Computed values

Compound	Symmetry	Functional	Result
monoclinic Mg₃Ir₂Al₇	C2/c	r²SCAN	atomic volume 17.9 Å³/atom
orthorhombic AuGaS₂	Fdd2	r²SCAN	formation enthalpy -0.47 eV atom⁻¹